According to r²SCAN, a (100) slab of Co3Pt2Ni4 (thickness: approx. 11 Å, indexing: ordered cell, substitution: Fe for outermost Ni) has a net moment of 1.28 μB/atom.
According to GGA-PBEsol, Mn3Fe6Si2Ge in Immm has a volume of 10.7 Å³/atom.
According to HSE, Hf-site vanadium (next to 3 N) in Hf3Zr3CN3 in Cm (1 out of 9) has a density of states within about 0.4 eV of the Fermi level of 0.321 states/eV per atom.
At the PET-OMat-S (machine-learned potential) level, ScCr2W3 in Cm shows an energy of formation of 0.15 eV/atom.
At the HSE level, a neutral In vacancy (site 1 of 8) in In8P7Sb in R3m (48-atom cell) (remark: doubtful) shows a net spin moment of the cell of 1.002 μB.
At the MACE-MPA-0 (machine-learned potential) level, ZrPdPtSi2 in I-4m2 (remark: doubtful) shows an energy of mixing from ZrPt2Si2 and ZrPd2Si2 in the I4/mmm structure of -22.00 meV/atom.
According to GAM, a (11-20) slab of Ti4GaC2As in P-6m2 (7.7 Å thick film) has a work function of 3.59 eV.
According to HSE, S-site Cl (ClS) (next to 2 Ba, 3 K and 1 Th) in K2BaThS4 in P2/m (1 out of 16) (remark: doubtful: it includes the strain energy of another functional's geometry) has a substitution energy of 0.39 eV.